Simulation summary

[RPBE ΔSCF on r²SCAN+rVV10 geometries] Ru(0001) with a quarter monolayer of atomic oxygen adsorbed at hcp hollows in a (2×2) arrangement, surface Ru atom (bonded to O and 9 Ru, and to Ga of the adsorbate; 1.1 Å below the adsorbate-free surface's top heavy atom; one of 3 alike) beside reacted GaEt3 (split into C4H10Ga (on Ru) and C2H5 (on Ru)), surface coverage 0.99 nm⁻² (remark: its lab check passed, but had no case like this; other products may be lower): Ru 3d5/2 core-electron binding energy (CEBE) from E_F on a scale anchored to one measured line = 280.04 eV, Ru 3d5/2 relative binding energy (substrate line set to zero) = 0.04 eV
[RPBE ΔSCF on r²SCAN+rVV10 geometries] bare RuAl(110), surface Ru atom (bonded to H, 6 Al and 4 Ru, and to C and Zn of the adsorbate; 0.2 Å above the adsorbate-free surface's top heavy atom; one of 2 alike) beside intact adsorbed ZnEt2, coverage 1.00 per nm² (remark: its lab check passed, but had no case like this; its calibration, in a metal, may not carry over; at best metastable, as a reacted form is lower): Ru 3d5/2 core-electron binding energy (CEBE) from E_F on a scale anchored to one measured line = 278.97 eV